Computed values

According to r²SCAN-D4//ωB97X-D3(BJ), gas-phase ligand exchange between RuF5 and AlH(CH3)2 to form RuHF4 and Al(CH3)2F (remark: not checked against measurements) has a ΔH_rxn at 298 K of -259.3 kJ/mol.

According to B2GP-PLYP-D3(BJ)//ωB97X-D3(BJ), the loss of CF3 from GeH3(CF3) to give GeH3 in the gas phase (remark: not checked against measurements) has a bond dissociation energy D_0 of 3.24 eV.

At the r²SCAN+rVV10 level, the reaction O-H* + O-SiH(NMe2)2* → (O)2SiH(NMe2)* + HNMe2 (later ligand exchange; following O-H* + SiH(NMe2)3 → O-SiH(NMe2)2* + HNMe2; the grafted Si is bonded to one O of the surface) on amorphous InGaZnO4 with 6.9 OH per nm² (1.16 nm² cell) (remark: one patch of a glass that a learned potential made) shows a ZPE correction to Ea of 0.01 eV.

At the HSE06 ΔSCF level, a Si atom (bonded to 4 O at 1.61 to 1.65 Å; 6.4 Å into the amorphous SiO2 from the interface) in a stack of amorphous Al2O3 on amorphous SiO2 (remark: atoms' shifts narrowly missed their lab check; one small model of the interface; the frozen core made Si's shifts 12% too large in test molecules) shows a Si 2p BE shift (reference: mean peak position inside the amorphous SiO2 film) of 0.21 eV.

At the ωB97M-V/SMD//B3LYP-D4 level, the aqueous-phase scission of the Si-O linkage by NH3 in the Si(OSiH3)2(CH3)-OSiH3 cluster representing a low-κ SiCOH dielectric (1 M etchant, 3 more waters treated explicitly, associative channel) (remark: this method missed its lab check) shows an electronic energy of the reactant complex relative to the isolated reactants of -30.5 kJ/mol, a ΔE_elec of TS1 (Si-N formation) vs. separated reactants of -5.2 kJ/mol, an electronic energy change on forming the intermediate adduct from the isolated reactants of -12.2 kJ/mol, a second-step (Si–O bond scission) transition-state electronic energy relative to the reactants at infinite separation of 54.3 kJ/mol and an electronic energy change from the isolated reactants to the product complex of -8.5 kJ/mol.

According to LDA, t-HfO2:Lu (P42/nmc) with 18.8% Lu on the cation sublattice and 4.69% charge-compensating V_O on the O sublattice (no applied stress, one SQS realization with cell contents Hf26Lu6O61) (remark: not checked against measurements; the tetragonal cell is distorted, and is tetragonal only on average; nearer to cubic than to tetragonal) has a mean electronic dielectric constant of 5.02.

At the r2SCAN level, a carbon substitutional on oxygen (CO) in m-HfO2 (O sublattice position coordinated by 4 Hf atoms, mean separation 2.20 Å, total spin magnetization 1 μB (charge state -1), 0 μB (charge state -2)) (remark: one charge is never the lowest (negative U); the host also self-traps holes; from an extrapolated curve; such barriers missed their lab check, and real ones can be far lower) shows a classical hole capture barrier at charge -2 from the configuration coordinate diagram of 0.61 eV.

At the PBE0-D3(BJ) level, the gas-phase reaction HfCl3(NHtBu) → HfCl3(NH2) + Me2C=CH2 shows a magnitude of the imaginary frequency at the transition state of 925 1/cm, a dTS(C-H), breaking bond of 1.184 Å, a dTS(N-C), breaking bond of 2.592 Å and a d(N-H) of the forming bond in the transition state of 1.747 Å.